First-principles data

r2SCAN meta-GGA run on amorphous indium zinc oxide (1:5 In:Zn) with one O replaced by Cl, avg. over sites (remark: a learned potential made the glass; not checked against measurements; the sites that gave a value needn't be typical) finished: energy of reaction of ½Cl₂ with the oxygen vacancy of charge 0 to give a filled site of charge +1 (Fermi level at the bottom of the conduction band, negative if energetically favourable) = -2.78 eV, energy of reaction of ½Cl₂ with the oxygen vacancy of charge +2 to give a filled site of charge +1 (Fermi level at the bottom of the conduction band, negative if energetically favourable) = -2.12 eV
r2SCAN on HSE06 geometries run on monoclinic ZrO₂ (P2₁/c, No. 14), substitutional silver on the zirconium site, charge -2, spin 1/2, about C1 symmetry, nucleus: O with 2 Zr at 1.99 to 2.08 Å and 1 Ag at 2.07 Å, 2.07 Å from the atom with the most spin finished: ¹⁷O quadrupole coupling constant = -2.92 MHz, net spin within the atom's Voronoi cell = 0.136 electrons
PBEsol ΔSCF on r2SCAN+rVV10 geometries run on Si(100)-(2×1) slab with one OH at the same end of every dimer in a row and one H at the opposite end, surface Si atom (bonded to 3 Si, and to Si of the adsorbate; 1.5 Å below the adsorbate-free surface's top heavy atom) beside reacted SiCl2 (turned into Cl2HOSi (with OH from the slab, on Si)), surface coverage 0.85 nm⁻² (remark: its lab check passed, but had no case like this; the surface is metastable, as it has a lower form; other products may be lower) finished: Si 2p3/2 BE (vs. E_vac of the adsorbate-free surface, one-point calibration to experiment) = 103.87 eV, Si 2p3/2 BE shift from the substrate signal = 0.16 eV
LAK on r2SCAN geometries run on amorphous mixed oxide of indium, gallium and zinc in the atomic proportions 3:2:1, O atom (bonded to 1 In, 2 Ga and 1 Zn; 3.80 Å from the defect) at interstitial H (charge +1; as a hydroxyl; nearest metals Ga at 2.2 Å, Ga at 2.4 Å, Zn at 2.5 Å, In at 3.0 Å and In at 3.0 Å) (remark: such values missed their lab check; a learned potential made the glass) finished: ¹⁷O quadrupole coupling constant (C_Q) = 1.07 MHz